Simulation summary

[PBEsol] MgTi5 (space group P-6m2), (11-20) surface, 4.4 Å film: E_vac − EF = 3.41 eV
[HISS] PtCoGe, (010) film, about 9 Å thick (on the ordered crystal's own axes), with Ir for the outermost Co: E_vac − EF = 5.13 eV
[r²SCAN+D3(BJ)] Mg3Y3CuGe2 (magnesium yttrium copper germanide) (space group P-62m), (10-10) surface plane, 6.2 Å thick layer: E_vac − EF = 3.08 eV
[WC] Ta-Au-Al compound Ta2AuAl (space group P4mm), (110) surface plane, 6.0 Å thick layer: E_vac − EF = 4.24 eV
[HSE06] Sc-Ir-Co compound Sc6IrCo5 (space group Cmmm), (010) surface plane, 6.6 Å thick layer (remark: doubtful): E_vac − EF = 3.90 eV
[r2SCAN] BaSrPtGe (barium strontium platinum germanide) (space group R3m), (11-20) surface plane, 4.4 Å thick layer: E_vac − EF = 2.72 eV
[r2SCAN] Co-Ga-Al compound CoGa2Al6 (space group P-62m), (10-10) surface plane, 17.8 Å thick layer: E_vac − EF = 4.33 eV
[r2SCAN] SbTeY2(110) slab (space group P4/mmm), 9.2 Å thick layer (remark: doubtful): E_vac − EF = 3.15 eV
[HSE06] Ag2CrO2, (10-10) film, about 10 Å thick: E_vac − EF = 4.59 eV
[HSE06] HfZrCoAs (hafnium zirconium cobalt arsenide), (100) surface slab, roughly 10 angstroms thick, using the ordered phase's crystallographic axes: E_vac − EF = 3.96 eV
[HSE06] Y2CuAl3 (space group P63/mmc), (10-10) surface, 4.8 Å film: E_vac − EF = 3.14 eV
[r2SCAN] AsMnS4 (space group C2/m), free-standing 2D crystal, 1-layer slab: E_vac − EF = 5.68 eV